Calculated properties

Task: estimate the r2SCAN meta-GGA result for Pd4Au (C2/m, No. 12).
Answer: DOS within ~0.2 eV of EF 1.641 states/eV per atom

Task: estimate the vdW-DF result for CaMgAu2 (P4/mmm, No. 123).
Answer: formation energy -0.77 eV atom⁻¹